Simulation summary

Calculations on orthorhombic ordered In₀.₂Al₀.₈P₀.₆As₀.₄ (Imm2) with MACE-MPA-0 (machine-learned potential) (remark: without LO-TO splitting) yield a highest optical phonon frequency at Γ of 419 cm⁻¹.

With PET-MAD-S 1.6 (machine-learned potential), we obtain for monoclinic CdSb₄ (P2₁/c) (remark: without LO-TO splitting) a highest optical phonon frequency at Γ of 171 cm⁻¹.

Calculations on tetragonal ordered Ba₀.₅Sr₀.₅Si₂ (I-4m2) with PET-OMAD-S (machine-learned potential) (remark: without LO-TO splitting) yield a highest optical phonon frequency at Γ of 431 cm⁻¹.

Calculations on trigonal TiNbN₂ (P3m1) with SevenNet-l3i5 (machine-learned potential) (remark: without LO-TO splitting) yield a highest optical phonon frequency at Γ of 526 cm⁻¹.